Task: estimate the HSE06 result for Sc₂AlMoO₆ in R3.
Answer: electronic permittivity 4.38, refractive index 2.09, birefringence 0.060, reflectance below the gap 0.125 and electronic polarisability 13.7 Å³ per formula unit

Q: What does r2SCAN give for Zr₆O₁₁ in Pmm2?
A: The electronic permittivity is 6.63, the ionic permittivity is 61.8, the refractive index is 2.57, the birefringence is 0.409, the reflectance below the gap is 0.194 and the electronic polarisability is 31.4 Å³ per formula unit.

Task: estimate the HSE06 result for CoP2O7 in P21.
Answer: electronic permittivity 5.89, refractive index 2.43, birefringence 0.603, reflectance below the gap 0.173 and electronic polarisability 19.6 Å³ per formula unit

Task: estimate the r2SCAN+U and HSE06 result for MgCoF₆ in R3̄.
Answer: electronic permittivity 2.62, ionic permittivity 2.69, refractive index 1.62, birefringence 0.012, reflectance below the gap 0.056 and electronic polarisability 7.49 Å³ per formula unit

Task: estimate the r2SCAN and r2SCAN+rVV10 result for MgZnTe₂ in Pmn2₁.
Answer: electronic permittivity 6.23, ionic permittivity 2.47, refractive index 2.50, birefringence 0.034, reflectance below the gap 0.183 and electronic polarisability 18.6 Å³ per formula unit

Q: What does r2SCAN+U and HSE06 give for o-lithium manganese(III) oxide?
A: The electronic permittivity is 4.33, the ionic permittivity is 23.0, the refractive index is 2.08, the birefringence is 0.380, the reflectance below the gap is 0.123 and the electronic polarisability is 4.62 Å³ per formula unit.

Q: What does r2SCAN give for AgCuTiS₃ in P2₁/m (remark: has imaginary modes)?
A: The electronic permittivity is 12.2, the refractive index is 3.49, the birefringence is 0.805, the reflectance below the gap is 0.308, the electronic polarisability is 20.6 Å³ per formula unit and the highest polar longitudinal frequency is 383 cm-1.

Task: estimate the r2SCAN result for CaMoO₄ (calcium molybdate) in C2/m (remark: has imaginary modes).
Answer: electronic permittivity 2.95, ionic permittivity 3.82, refractive index 1.72, birefringence 0.024, reflectance below the gap 0.070 and electronic polarisability 9.44 Å³ per formula unit
Experimentally, CaMoO4 (powellite, I41/a) has a refractive index of 1.97 (at 589 nm, single listed index) and a size of the birefringence of 0.011 (at 589 nm).

Q: What does r2SCAN give for LaPd₂F₁₁ in I4/mcm (remark: has imaginary modes)?
A: The electronic permittivity is 3.15, the refractive index is 1.77, the birefringence is 0.093, the reflectance below the gap is 0.078, the electronic polarisability is 20.6 Å³ per formula unit and the highest polar longitudinal frequency is 690 cm-1.

Q: What does r2SCAN give for Mg4B6O12S in I-43m?
A: The electronic permittivity is 2.84, the ionic permittivity is 4.86, the refractive index is 1.69, the birefringence is 0.000, the reflectance below the gap is 0.065 and the electronic polarisability is 20.6 Å³ per formula unit.

Task: estimate the HSE06 result for α-ferric oxide in R3̄c.
Answer: electronic permittivity 6.10, refractive index 2.47, birefringence 0.112, reflectance below the gap 0.179 and electronic polarisability 7.62 Å³ per formula unit
Experimentally, it has an electronic permittivity of 6.7 (α, along c, 298 K, infrared-active phonon modes), a refractive index of 3.22 (hematite, at 589 nm) and a size of the birefringence of 0.28 (hematite, at 589 nm, uniaxial negative).

Task: estimate the r2SCAN and HSE06 result for Ba₂TaO₅ in Pnma.
Answer: electronic permittivity 4.50, ionic permittivity 16.4, refractive index 2.12, birefringence 0.390, reflectance below the gap 0.129 and electronic polarisability 16.5 Å³ per formula unit